Computed values

According to r2SCAN+rVV10, LaYNi7 in R3m (remark: doubtful: it includes the strain energy of another functional's geometry) has an energy of mixing from Y2Ni7 and La2Ni7 in the R-3m structure of 10.41 meV/atom.